Simulation summary

[r2SCAN+U] NaSrTiF₆ (sodium strontium titanium fluoride) (No. 19): zz component of the Na electric-field-gradient tensor in its principal axis system = 0.58 ×10²¹ V/m², asymmetry parameter of the electric field gradient at Na = 0.64, Na NQCC (absolute value) = 1.47 MHz, highest-frequency Na NQR line = 0.781 MHz, zz component of the Sr electric-field-gradient tensor in its principal axis system = -1.88 ×10²¹ V/m², asymmetry parameter of the electric field gradient at Sr = 0.64
[r2SCAN+rVV10] CsAg3ZrTe4 (P21/m): zz component of the Cs electric-field-gradient tensor in its principal axis system = -1.39 ×10²¹ V/m², asymmetry parameter of the electric field gradient at Cs = 0.04, Cs NQCC (absolute value) = 0.115 MHz, highest-frequency Cs NQR line = 0.025 MHz, zz component of the Zr electric-field-gradient tensor in its principal axis system = -0.50 ×10²¹ V/m², asymmetry parameter of the electric field gradient at Zr = 0.32